monoclinic CoNbTa₂Zr₂ (space group C2/m, monoclinic) by PBEsol → volume per atom 18 Å^3/atom
Pb2ZnGe2O7 (space group P-421m) by r2SCAN (remark: doubtful) → hole eff. mass (directional harmonic avg.) 3.022 m_0